{"formula": "adsorbate-free Ru(0001)", "case": "C atom (bonded to 3 H and Si; one of 6 alike) of intact adsorbed SiMe3(NHSiMe3), at a coverage of 0.99/nm²", "xc": "r2SCAN+rVV10", "remark": "at best metastable, as a reacted form is lower", "d_C-H [angstrom]": 1.09, "d_C-Si [angstrom]": 1.87, "height h above the top non-H atom of the adsorbate-free slab [angstrom]": 5.7}
{"formula": "gaseous SiCl2(NH3)⁺", "case": "doublet, cation of: amminedichlorosilicon", "xc": "ωB97X-D3(BJ)", "ZPVE [eV]": 1.197, "ω_min (harmonic) [cm⁻¹]": 138, "maximum harmonic wavenumber ν̃_max [cm⁻¹]": 3519}
{"formula": "elementary step *COOH → *CO₂ + *H on the Ni/Si-terminated (010) facet of NiSi in the cell setting with b < a < c", "xc": "harmonic transition-state theory on r2SCAN+rVV10//rev-vdW-DF2", "remark": "the same calculation in rev-vdW-DF2 missed its lab check on barriers", "log10 of the rate constant of the forward reaction in s⁻¹ at 200 °C": 8.7, "log10 of the rate constant of the forward reaction in s⁻¹ at 300 °C": 9.4, "log10 of the rate constant of the forward reaction in s⁻¹ at 400 °C": 10.0, "log10 of the reverse rate coefficient in s⁻¹ per surface site at 300 °C, for unit coverages of the reacting species": 2.8}
{"formula": "amorphous In-Ga-Zn oxide (In:Ga:Zn = 4:2:3)", "case": "O atom (bonded to 1 In, 1 Ga and 1 Zn at 1.81 to 2.05 Å), defect-free, quenched sample 6", "xc": "r2SCAN", "remark": "such values missed their lab check; a learned potential made the glass", "¹⁷O quadrupolar coupling constant C_Q [MHz]": 4.95, "η_Q": 0.60}
{"formula": "adsorbate-free Al(111)", "case": "surface Al atom (bonded to 9 Al, and to Ti of the adsorbate; level with the adsorbate-free surface's top heavy atom; one of 2 alike) beside intact adsorbed TiCl4, at a coverage of 0.91/nm²", "xc": "PBEsol ΔSCF on r2SCAN+rVV10 geometries", "remark": "its lab check passed, but had no case like this", "Al 2p3/2 core-level binding energy relative to E_F (calibrated against one experimental peak) [eV]": 72.54, "Al 2p3/2 BE shift from the substrate signal [eV]": -0.11}
{"formula": "amorphous Ga-Zn-O with Ga:Zn = 2:1", "case": "H atom (of a hydroxyl; nearest O at 1.017 and 1.59 Å; its O has Zn at 1.91 Å (which has 4 O), Zn at 1.95 Å (4 O), Zn at 2.07 Å (4 O)) at interstitial H (charge +1; as a hydroxyl; nearest metals Zn at 2.2 Å, Zn at 2.4 Å, Zn at 2.5 Å, Ga at 2.7 Å and Zn at 2.9 Å)", "xc": "LAK on r2SCAN geometries", "remark": "such values missed their lab check, which had only other elements; a learned potential made the glass", "NQCC C_Q for ²H [MHz]": 0.155, "η_Q": 0.05}
{"formula": "OH-terminated a-SiO₂, 4.1 OH/nm²", "case": "etch step (*O)2SiF2 + H2O(g) → (*O)SiF2(OH) + *OH (H2O breaking the Si-O back bond; once the site has reacted with 1 HF), Si site, starting bonds (Å): F 1.57, F 1.57, O 1.61, O 1.61, cell 1.45 nm²", "xc": "transition-state theory on r2SCAN+rVV10", "remark": "this method missed its lab check on barriers; a higher saddle may lie on the way; one patch of a glass that a learned potential made; one site of one small amorphous model; the surface is metastable, as it has a lower form", "lg(r/s⁻¹) per free surface site at 250 °C, starting from the gas at a pressure of 1 Torr": -5.5, "lg(r/s⁻¹) per free surface site at 600 °C, starting from the gas at a pressure of 1 Torr": -2.4, "log10 k_ads→TS (s⁻¹) at 25 °C, adsorbed state as reactant": -12.5, "log10 k_ads→TS (s⁻¹) at 250 °C, adsorbed state as reactant": -1.8, "log10 k_ads→TS (s⁻¹) at 600 °C, adsorbed state as reactant": 3.9}
{"formula": "adsorbate-free Mo(110)", "case": "Ru atom (bonded to 6 C, and to 4 Mo of the surface) of intact adsorbed Ru(EtCp)2, at a coverage of 0.89/nm²", "xc": "r2SCAN+rVV10", "remark": "partly dissociated, with a bond stretched by over 18%", "min. Ru-C bond distance [angstrom]": 2.17, "length of the longest ruthenium–carbon bond [angstrom]": 2.28, "minimum adsorbate–substrate bond length d(Ru–Mo) [angstrom]": 2.65, "max. Ru-Mo bond length (adsorbate-substrate) [angstrom]": 3.04, "height h above the top non-H atom of the adsorbate-free slab [angstrom]": 2.2}